Formula & Space group & Theory & Remark & Result \\
\hline
intermetallic Ti$_{3}$Al$_{5}$ & Fmm2 & PBEsol & - & volume per atom 16 Å^3/atom \\
intermetallic HfMnAu$_{4}$ & C2/m & r2SCAN & without LO-TO splitting & highest optical phonon frequency at Γ 184 cm-1 \\
Cs$_{2}$Mg$_{2}$PBi & P4mm & PBEsol & doubtful & static dielectric constant ε$_{0}$ 14 \\
BaSrAu$_{2}$Ga$_{2}$Sn$_{4}$ & Amm2 & PBEsol & - & compression modulus 61 GPa \\